crystal & space group & method & result \\
\hline
ordered Ga0.875Al0.125P & F-43m & DFT (r2SCAN) & Ga 4s PDOS per atom integrated over occupied states 1.0; occupied Ga 4s band centre relative to the VBM -7.14 eV; Ga 4p PDOS per atom integrated over occupied states 1.9; Al 3p PDOS per atom integrated over occupied states 1.7; P 3p PDOS per atom integrated over occupied states 3.8; occupied P 3p band centre relative to the VBM -2.98 eV \\
ScTiSbO6 & P-31c & DFT (r2SCAN) & Sb 5p PDOS per atom integrated over occupied states 1.0; occupied Sb 5p band centre relative to the VBM -4.47 eV; O 2p PDOS per atom integrated over occupied states 5.0; occupied O 2p band centre relative to the VBM -2.18 eV \\
SrAu3Ga2 & C2/m & DFT (r2SCAN) & Au 5d PDOS per atom integrated over occupied states 9.6; barycentre of the filled part of the Au 5d band referenced to the Fermi energy -4.83 eV; Ga 4s PDOS per atom integrated over occupied states 1.5; barycentre of the filled part of the Ga 4s band referenced to the Fermi energy -6.40 eV; Ga 4p PDOS per atom integrated over occupied states 2.6; barycentre of the filled part of the Ga 4p band referenced to the Fermi energy -3.17 eV \\
Cs3Ce2ZrS6 & C2/m & r²SCAN+rVV10 & S 3p PDOS per atom integrated over occupied states 4.8; barycentre of the filled part of the S 3p band referenced to the Fermi energy -3.97 eV \\
C8H4IMnO3 & P212121 & r²SCAN+rVV10 & Mn 3d PDOS per atom integrated over occupied states 5.9; occupied Mn 3d band centre relative to the VBM -1.39 eV; H 1s PDOS per atom integrated over occupied states 0.7; occupied H 1s band centre relative to the VBM -6.43 eV; C 2p PDOS per atom integrated over occupied states 2.6; occupied C 2p band centre relative to the VBM -5.01 eV \\
ZrTiGa & P63/mmc & DFT (r2SCAN) & Zr 4d PDOS per atom integrated over occupied states 3.2; barycentre of the filled part of the Zr 4d band referenced to the Fermi energy -1.54 eV; Ti 3d PDOS per atom integrated over occupied states 2.8; barycentre of the filled part of the Ti 3d band referenced to the Fermi energy -1.20 eV; Ga 4s PDOS per atom integrated over occupied states 1.2; barycentre of the filled part of the Ga 4s band referenced to the Fermi energy -6.67 eV \\
Nb4BSe5 & C2/m & DFT (r2SCAN) & Nb 4d PDOS per atom integrated over occupied states 4.0; barycentre of the filled part of the Nb 4d band referenced to the Fermi energy -3.24 eV; B 2p PDOS per atom integrated over occupied states 2.5; barycentre of the filled part of the B 2p band referenced to the Fermi energy -3.41 eV; Se 4p PDOS per atom integrated over occupied states 4.4; barycentre of the filled part of the Se 4p band referenced to the Fermi energy -3.44 eV \\
SrMnS2 & Cmcm & DFT (r2SCAN) & Mn 3d PDOS per atom integrated over occupied states 5.4; occupied Mn 3d band centre relative to the VBM -2.17 eV; S 3p PDOS per atom integrated over occupied states 5.3; occupied S 3p band centre relative to the VBM -2.37 eV \\
LaSc2MgPd4 & R-3m & DFT (r2SCAN) & Pd 4d PDOS per atom integrated over occupied states 9.4; barycentre of the filled part of the Pd 4d band referenced to the Fermi energy -3.51 eV \\
Sn4Bi & P21/c & r²SCAN+rVV10 & Sn 5s PDOS per atom integrated over occupied states 1.6; barycentre of the filled part of the Sn 5s band referenced to the Fermi energy -6.79 eV; Sn 5p PDOS per atom integrated over occupied states 2.4; barycentre of the filled part of the Sn 5p band referenced to the Fermi energy -3.26 eV; Bi 6s PDOS per atom integrated over occupied states 1.8; barycentre of the filled part of the Bi 6s band referenced to the Fermi energy -10.86 eV \\
Pb4GeS5 & I4 & r²SCAN+rVV10 & Pb 6s PDOS per atom integrated over occupied states 1.9; occupied Pb 6s band centre relative to the VBM -7.43 eV; Pb 6p PDOS per atom integrated over occupied states 1.5; Ge 4s PDOS per atom integrated over occupied states 1.9; occupied Ge 4s band centre relative to the VBM -6.71 eV; Ge 4p PDOS per atom integrated over occupied states 1.8 \\
NiCrSbO6 & P42nm & r²SCAN+U & Ni 3d PDOS per atom integrated over occupied states 8.1; occupied Ni 3d band centre relative to the VBM -2.75 eV; Cr 3d PDOS per atom integrated over occupied states 3.9; occupied Cr 3d band centre relative to the VBM -3.67 eV; Sb 5s PDOS per atom integrated over occupied states 0.7; occupied Sb 5s band centre relative to the VBM -8.57 eV \\